At the DFT-r2SCAN level, the (001) surface of Li3IrPd4Cd4In4 (space group P4/mmm) (remark: on the LiPd side of (001), next to Pd) shows a DFT-r2SCAN reaction barrier for CH4 dissociation from the adsorbed molecular precursor of 1.60 eV, a r²SCAN barrier height E_b for dissociative chemisorption of gaseous CH4 of 1.48 eV and an energy of the CH4 dissociation transition state with the r2SCAN functional of 1.48 eV.